Simulation summary

Hf2Zr2C3N [R3m], +0.75% uniaxial strain along [0001] | PBE | near-Fermi-level density of states (DOS, window half-width ≈ 0.2 eV): 0.160 states/eV per atom | strain energy Es: 0.888 meV/atom | uniaxial stress (tension positive): 3.068 GPa
Li4NbO4 [I4/m] | MS2 | near-Fermi-level density of states (DOS, window half-width ≈ 0.2 eV): 0.030 states/eV per atom
CrMo2Sc [P2/m], (100) in-plane biaxial strain of -2% | PBE | near-Fermi-level density of states (DOS, window half-width ≈ 0.2 eV): 1.057 states/eV per atom | ⟨vF⟩: 3.522 10⁵ m/s | strain energy Es: 9.460 meV/atom | mean in-plane normal stress in the tension-positive convention: -4.797 GPa
NiCo2Fe [Cmmm] | PBEsol | near-Fermi-level density of states (DOS, window half-width ≈ 0.2 eV): 0.919 states/eV per atom | ⟨vF⟩: 2.972 10⁵ m/s | spin polarization near EF: -67.60 % | largest local magnetic moment (spin contribution): 2.596 μB
AlNi [P213] | PBEsol | near-Fermi-level density of states (DOS, window half-width ≈ 0.2 eV): 0.310 states/eV per atom
HfTi3Si2Ge2 [Pmmm] | BLYP | near-Fermi-level density of states (DOS, window half-width ≈ 0.2 eV): 0.529 states/eV per atom
C16 NiZr2 | WC | near-Fermi-level density of states (DOS, window half-width ≈ 0.2 eV): 1.098 states/eV per atom
CoAg2Cu5 [P3m1], -2.25% uniaxial strain along [1-100] | r2SCAN | near-Fermi-level density of states (DOS, window half-width ≈ 0.2 eV): 0.391 states/eV per atom | spin polarization near EF: -27.79 % | largest local magnetic moment (spin contribution): 2.012 μB
NbSSe, 2D sheet | PBEsol | near-Fermi-level density of states (DOS, window half-width ≈ 0.2 eV): 0.890 states/eV per atom | average two-dimensional elastic modulus E2D: 89.80 N/m
Ni3RuSi4 [Pm], (001) in-plane biaxial strain of +0.5% | r2SCAN | near-Fermi-level density of states (DOS, window half-width ≈ 0.2 eV): 0.212 states/eV per atom
Cd3Ni4Si3 [Pm], (100) in-plane biaxial strain of +2.4% | PBEsol | near-Fermi-level density of states (DOS, window half-width ≈ 0.2 eV): 0.292 states/eV per atom | mean in-plane normal stress in the tension-positive convention: 5.605 GPa
Al5Tl2 [C2/m] | LDA | near-Fermi-level density of states (DOS, window half-width ≈ 0.2 eV): 0.382 states/eV per atom
Ga4Al [P4/nbm] | PBEsol | near-Fermi-level density of states (DOS, window half-width ≈ 0.2 eV): 0.397 states/eV per atom
ZrSi3C3Sn [P3m1] | r2SCAN+rVV10 | near-Fermi-level density of states (DOS, window half-width ≈ 0.2 eV): 0.226 states/eV per atom
Mo2Nb3TaC3 [P3m1] | revTPSS | near-Fermi-level density of states (DOS, window half-width ≈ 0.2 eV): 0.395 states/eV per atom
SrCu4As2 [R-3m], -3% biaxial strain in the (0001) plane | PBEsol | near-Fermi-level density of states (DOS, window half-width ≈ 0.2 eV): 0.292 states/eV per atom | strain energy Es: 22.22 meV/atom | mean in-plane normal stress in the tension-positive convention: -7.202 GPa